r²SCAN predicts that orthorhombic ScSi2 (Cmcm, No. 63) has a bulk modulus of 93 GPa.

r²SCAN predicts that a (001) slab of triclinic Al2Au3Cu4 (P-1, No. 2) has a surface energy of 0.98 J/m2.

r²SCAN gives CaGeTe2 (R-3m) (carriers: holes, per-atom: 0.1) a superconducting temperature with 0.1 holes per atom in r2SCAN of 2.8 K, a superconducting temperature by anisotropic theory with 0.1 holes per atom in r2SCAN of 3.0 K, an electron-phonon coupling λ with 0.1 holes per atom in r2SCAN of 0.65 and a logarithmic mean energy of the phonons that couple with 0.1 holes per atom in r2SCAN of 8.9 meV.

r²SCAN predicts that orthorhombic Sc3Sn7 (Cmmm, No. 65) has a net magnetic moment of 0.00 μB/atom.

HSE06 gives rhombohedral ordered SrSe0.5S0.5 (R-3m, No. 166) a computed least direct gap of 3.73 eV and a computed band gap with spin-orbit coupling of 3.05 eV.

r2SCAN+U gives Ca5MnO6 (C2/m) a volume of 13.3 Å³/atom.

As measured, KLaO2 (R-3m) has a density of 4.68 g/cm³ (α-NaFeO2 type, powder, directly measured, not X-ray density). r2SCANh predicts that rhombohedral KLaO2 (R-3m, No. 166) has a computed least direct gap of 5.03 eV, a computed band gap with spin-orbit coupling of 4.95 eV, a density of 4.70 g/cm³ and an energy above competing phases of -113 meV/atom.

r2SCAN+rVV10 predicts that orthorhombic Al2CO (Pna2_1, No. 33) has a volume of 11.1 Å³/atom.

phonons at Γ and the response to a field (r2SCAN+rVV10) gives orthorhombic Pd3Se8Ta2 (Pbam, No. 55) a static permittivity, as AMSET was given it of 14.9 and a polar phonon's effective energy of 15 meV.

r²SCAN predicts that TiNb4Mo3 (Pmmm) has a shear modulus of 60 GPa and a Young's modulus of 163 GPa.

G0W0@r2SCAN, before the exciton gives trigonal Cs2O3Te (P321, No. 150) a computed band gap by G0W0, before the exciton of 5.95 eV.

HSE06 predicts that tetragonal InS6Sc3 (I4_1/amd, No. 141) has a computed band gap of 1.83 eV.